Simulation summary

Compound, Symmetry, System, Functional, Mean nearest-neighbor separation [Å], Slab thickness between the outermost nuclei [Å], Minimum atomic pair distance r_min [Å]
Ca1 F4 Mg1(010) surface, Cmmm, 14.3 Å film, PBE, 2.072, 13.37, 1.971
Nb2 S5(100) surface, C2, 11.7 Å film, PBE, 2.280, 10.57, 2.166